Within r2SCAN meta-GGA, C on O's site next to Sr on Hf's site in HfZrO4 (space group Pc) (polar orthorhombic phase, Hf and Zr in alternate (001) planes, charge -2, on the O site with 2 Hf at 2.12 to 2.24 Å and 2 Zr at 2.15 to 2.26 Å, atom: Sr with 7 O at 2.32 to 2.89 Å and 1 C at 2.54 Å, part of the defect) is found to have a ground-state q_Bader(Sr) of 1.57 e.
Within r²SCAN+rVV10, one Sr atom on free-standing monolayer 1T-PtS2 with one S vacancy in the upper face (where it lands from above) is found to have a net Bader charge of Sr of 1.56 e, a m_Hirshfeld(Sr) of 0.09 μ_B, a total magnetization of 2 μ_B and a nearest-neighbour Sr–Pt distance of 3.03 Å.